First-principles data

Within r²SCAN+rVV10, RbInNpCl6 in P42nm is found to have a sizes of spin moments (with spin-orbit coupling, Np) of 2.73 μB and a net spin moment (with spin-orbit coupling) of 2.87 μB per formula unit.
CoRhTe4 in P2_1/c was studied in DFT (r2SCAN), where its sizes of spin moments (with spin-orbit coupling, Co) equals 1.59 μB, its sizes of spin moments (with spin-orbit coupling, Rh) equals 0.18 μB and its net spin moment (with spin-orbit coupling) equals 1.84 μB per formula unit.
RbPu2Cl7 in Cmmm was studied in r²SCAN+rVV10, where its sizes of spin moments (with spin-orbit coupling, Pu) equals 4.52 μB.
Within DFT (r2SCAN), Hf5FeRh4 in P4/mmm is found to have a sizes of spin moments (with spin-orbit coupling, Fe) of 1.75 μB.
Bi2NiUO8 in Cmmm was studied in r²SCAN+U, where its sizes of spin moments (with spin-orbit coupling, Ni) equals 1.70 μB.
Fe3PdPt2 in Imma was studied in DFT (r2SCAN), where its sizes of spin moments (with spin-orbit coupling, Fe) equals 3.27 μB, its sizes of spin moments (with spin-orbit coupling, Pd) equals 0.36 μB, its sizes of spin moments (with spin-orbit coupling, Pt) equals 0.41 μB and its net spin moment (with spin-orbit coupling) equals 10.59 μB per formula unit.
Within DFT (r2SCAN), Yb(HF)(BF4)2F in P2_1/m is found to have a sizes of spin moments (with spin-orbit coupling, Yb) of 0.89 μB and a net spin moment (with spin-orbit coupling) of 0.92 μB per formula unit.
K3NpV2Se6 in C2/m was studied in r²SCAN+rVV10, where its sizes of spin moments (with spin-orbit coupling, Np) equals 3.06 μB, its sizes of spin moments (with spin-orbit coupling, V) equals 2.19 μB and its net spin moment (with spin-orbit coupling) equals 7.88 μB per formula unit.
Tl2MoI6 in R-3 was studied in r²SCAN+U+rVV10, where its sizes of spin moments (with spin-orbit coupling, Mo) equals 2.44 μB and its net spin moment (with spin-orbit coupling) equals 2.18 μB per formula unit.
Within DFT (r2SCAN), K3AcOs2O9 in P-3m1 is found to have a sizes of spin moments (with spin-orbit coupling, Os) of 0.33 μB.
Within DFT (r2SCAN), HfMn2Al5 in I4/mmm is found to have a sizes of spin moments (with spin-orbit coupling, Mn) of 2.94 μB and a net spin moment (with spin-orbit coupling) of 5.61 μB per formula unit.
CoRhSn4 in I4/mcm was studied in DFT (r2SCAN), where its sizes of spin moments (with spin-orbit coupling, Co) equals 1.48 μB.